DFT-r2SCAN run on brannerite-type zinc metavanadate in C2/m, partner: Ag(001), face: (0 0 1) finished: r2SCAN work of adhesion to Ag(001) = 0.34 J m⁻², adhesion-to-cohesion ratio for contact with silver (001) at the r²SCAN level = 0.17, specific interfacial energy in contact with silver (001) using the r2SCAN functional = 1.28 J m⁻²